When a sheet of Bi2InSbTe6 is calculated with GGA-PBE (remark: doubtful), the ionization potential (IP) is 5.0 eV.

We ran GGA-PBEsol on ZnAg$_3$(111) surface (Pm$\bar{3}$m) (6.9 Å thick layer) and found that its E$_{vac}$ − E$_F$ is 4.5 eV.

When V2CoNiSi2 (P-4m2) is calculated with GGA-PBE, the a is 3.850 Å and the c-axis length is 5.451 Å.

We ran LDA on L12 GaFe$_3$(111) surface (6.3 Å thick layer) and found that its calculated energy gap is 0.0 eV.

We ran GGA-PBE on an ultrathin sheet of TaS$_2$ (remark: doubtful) and found that its DOS within ~0.4 eV of E$_F$ is 0.607 states/eV per atom.

We ran r²SCAN on TiGeSi(100) surface (C2/c) (6.4 Å thick layer) and found that its DOS within ~0.2 eV of E$_F$ is 0.582 states/eV per atom.

When a (010)-oriented film of TiGe$_2$ (approximately 11 Å thick, with Al on the outermost Ge sites) is calculated with GGA-PBEsol, the mean distance to the closest neighbouring atom is 2.588 Å, the height difference Δz between the highest and lowest atoms is 9.775 Å and the distance from a substituted site to the nearest host atom in the film is 2.642 Å.

When Mo$_5$As$_4$(110) surface (I4/m) (6.8 Å thick layer) is calculated with r²SCAN, the DOS within ~0.2 eV of E$_F$ is 0.773 states/eV per atom.